- CoNiAg2 in P-6m2: HSE (remark: doubtful: the cell isn't fully relaxed) formation energy 0.20 eV per atom
- ZrCs<sub>2</sub>ClBr<sub>5</sub> in I4mm, tetragonal: HSE formation energy -1.94 eV per atom
- GaAlB<sub>4</sub> in Fmm2, orthorhombic: r²SCAN formation energy 0.19 eV per atom
- Al<sub>2</sub>ZnSe<sub>4</sub> in R3m, rhombohedral: rev-vdW-DF2 formation energy -0.75 eV per atom
- VLuPO in Pmma, orthorhombic: GGA-PBEsol formation energy -1.63 eV per atom
- GaAl4Sb2As3 in I-4m2: WC (remark: doubtful: it includes the strain energy of another functional's geometry) formation energy -0.30 eV per atom
- Al<sub>2</sub>Cu<sub>3</sub>FeHf<sub>2</sub> in P3m1, trigonal: r²SCAN formation energy -0.24 eV per atom
- Mg5Zr4 in I4/mmm: HSE formation energy 0.01 eV per atom
- VZr<sub>3</sub>S<sub>3</sub>Se<sub>5</sub> in P3m1, trigonal: HSE06+D3(BJ) (remark: doubtful: it includes the strain energy of another functional's geometry) formation energy -1.25 eV per atom
- ZnCdMg<sub>2</sub>Se<sub>4</sub> in I-42m, tetragonal: HSE (remark: doubtful: it includes the strain energy of another functional's geometry) formation energy -1.11 eV per atom
- PbZnY in P6<sub>3</sub>/mmc, hexagonal: HSE (remark: doubtful: it includes the strain energy of another functional's geometry) formation energy -0.55 eV per atom
- GaMnV<sub>2</sub> in Ama2, orthorhombic: MACE-MPA-0 (machine-learned potential) formation energy -0.21 eV per atom
- CsRbMgI4 in #65: PET-MAD-S 1.6 (machine-learned potential) formation energy -1.67 eV per atom
- Co<sub>4</sub>Pt in I4/m, tetragonal: GGA-PBEsol formation energy -0.03 eV per atom
- Ag<sub>3</sub>AuZn in P1, triclinic: AM05 (remark: doubtful: it includes the strain energy of another functional's geometry) formation energy -0.07 eV per atom
- Al<sub>4</sub>Ni<sub>2</sub>MoTi in Pmm2, orthorhombic: HSE formation energy -0.36 eV per atom
- La4Al3Ga in C2/m: PET-OMAD-S (machine-learned potential) formation energy -0.46 eV per atom
- ZnCd<sub>3</sub>S<sub>4</sub> in R-3m, rhombohedral: HSE formation energy -0.64 eV per atom
- GaPd<sub>2</sub>Mg<sub>2</sub> in Immm, orthorhombic: r²SCAN formation energy -0.62 eV per atom
- Au5Zn in P-62m: OFR2 formation energy -0.07 eV per atom
- Ge<sub>6</sub>Se<sub>5</sub>Te in C2/m, monoclinic: r²SCAN formation energy -0.11 eV per atom
- Zn<sub>5</sub>MgS<sub>6</sub> in C222, orthorhombic: GGA-PBEsol formation energy -0.91 eV per atom
- SnCo in C2/m, monoclinic: GGA-PBEsol formation energy -0.13 eV per atom [experimental value: SnCo (P6/mmm): formation enthalpy -7 kcal/mol (298 K)]
- Sn<sub>4</sub>AgPt<sub>2</sub> in R-3m, rhombohedral: PET-MAD-S 1.6 (machine-learned potential) formation energy -0.38 eV per atom
- ZnAuCu<sub>3</sub> in C2/c, monoclinic: r²SCAN formation energy -0.08 eV per atom
- In<sub>4</sub>N<sub>2</sub>AsSb in P3m1, trigonal: WC (remark: doubtful: it includes the strain energy of another functional's geometry) formation energy 0.21 eV per atom
- PtBaTl<sub>2</sub>O<sub>4</sub> in I-4m2, tetragonal: OFR2 (remark: doubtful: a missing or small moment may come from starting with too little spin, or none) formation energy -1.12 eV per atom
- Sn<sub>3</sub>Pd in Pmmn, orthorhombic: PET-OMat-S (machine-learned potential) (remark: doubtful: it relaxed to a cell whose proportions differ from the given one's by over 8%) formation energy -0.22 eV per atom
- Cr<sub>5</sub>Se<sub>4</sub> in I4/m, tetragonal: LAK (remark: doubtful: it includes the strain energy of another functional's geometry) formation energy 0.05 eV per atom
- W<sub>5</sub>Se<sub>2</sub> in I4/mmm, tetragonal: rev-vdW-DF2 formation energy 0.04 eV per atom
- L12 CuAu<sub>3</sub>: rMS-RPBEl formation energy -0.05 eV per atom [experimental value: CuAu3 (phase not stated): formation enthalpy -16.1 kJ/mol (298 K)]
- TaNbAs2 in Pc: r²SCAN formation energy -0.72 eV per atom